When Fe4Co3 (I4/mmm) is calculated with PET-OMat-S (machine-learned potential) (remark: without LO-TO splitting), the top optical phonon is 289 cm-1.
We ran MACE-MPA-0 (machine-learned potential) on a LuCuAs2(100) slab (P4/nmm) (5.7 Å slab) and found that its surface energy is 1.08 J/m2.
When a neutral vacancy on the In sublattice (VIn) in ScPd2In2 (P-3m1) (relative to the pure elements, supercell of 30 atoms) is calculated with PBEsol, the defect formation energy is 2.35 eV.
We ran HSE06 on LaGaAl2O6 (P-1) (remark: doubtful: the cell and its end members may not have kept one structure) and found that its energy of mixing from LaAlO3 and GaAlO3 in the P21/m structure is 15.80 meV/atom.